First-principles data

HSE06 (relaxed in HSE06) predicts that a-InGaZnO (In:Ga:Zn = 10:1:1) with one O atom replaced by N (oxygen position formerly bound to gallium (1.83 Å), zinc (1.94 Å) and indium (2.13 Å)) (remark: a learned potential made the glass; not checked against measurements, and a related check on crystals missed; the RPA puts such levels lower in energy; one site in one model; may include the glass's own relaxation; the glass itself moved as HSE06 relaxed it) has a transition level ε(1+/1-) measured down from the CBM of 0.27 eV.